DFT results

[r2SCAN+rVV10] Mo (110), bare, reaction Ta(NtBu)(NMe2)3 → Ta(NtBu)(NMe2)2* + NMe2* (Ta(NtBu)(NMe2)3 = (tert-butylimido)tris(dimethylamido)tantalum), A = 1.12 nm² per cell: net Bader charge of the reacting Mo atom at the TS = 0.38 e, net Bader charge of the reacting Ta atom at the TS = 1.77 e, net Bader charge of the reacting N atom at the TS = -1.16 e